Task: estimate the TASK result for CsNa2AsO4 (I-42m) (remark: doubtful).
Answer: hole mass (harmonic mean over directions) 2.027 m_e

Task: estimate the M06-SX result for Pb$_{6}$S$_{5}$Se (C2/m) (uniaxial strain ε = +1.6% along [100]).
Answer: calculated smallest direct gap 0.936 eV